First-principles data

Within HSE06 hybrid DFT, Sr₂AuN (R3m) is found to have a computed band gap of 1.2 eV.
Within r2SCAN+rVV10, GdO(IO₃) (Pca2₁) is found to have a computed band gap of 3.0 eV.
ZnCrN2 (Pna21) was studied in HSE06 hybrid DFT, where its computed band gap equals 0.5 eV.
Within HSE06 hybrid DFT, Cs2LiTbCl6 (Fm-3m) (remark: 4f levels left out) is found to have a computed band gap of 6.4 eV.
Within r2SCAN meta-GGA, CaGa₂Al₂ (P4/nmm) is found to have a computed band gap of 0.0 eV.
Within HSE06 hybrid DFT, CaMnCuAs₂ (I4̄m2) is found to have a computed band gap of 0.0 eV.
InSnF₅ (Immm) was studied in HSE06 hybrid DFT, where its computed band gap equals 3.6 eV.
Within HSE06 hybrid DFT, BaYAgTe2S (Cmcm) is found to have a computed band gap of 1.6 eV.
Within HSE06 hybrid DFT, YbCd(OH)₂Cl₂ (P3m1) is found to have a computed band gap of 0.2 eV.
Within HSE06 hybrid DFT, Ba₂PuO₂(AsO₄)₂ (C2/m) is found to have a computed band gap of 3.5 eV.
Within HSE06 hybrid DFT, Cs2Mo2O5(HAsO4)2·H2O (P-1) is found to have a computed band gap of 5.0 eV.
Sr5Rh2Zn5 (C2/m) was studied in r2SCAN meta-GGA, where its computed band gap equals 0.0 eV.
Na₂PbMnCl₆ (R3) was studied in r2SCAN+U+rVV10, where its computed band gap equals 4.2 eV.
Within r2SCAN meta-GGA, Ca₂ZnGe₂ (C2/m) is found to have a computed band gap of 0.0 eV.
Within r2SCAN meta-GGA, CaNiGe (C2/m) is found to have a computed band gap of 0.0 eV.
Sr₃AlHO₄ (I4/mcm) was studied in GW (G0W0@r2SCAN), where its computed band gap equals 7.3 eV.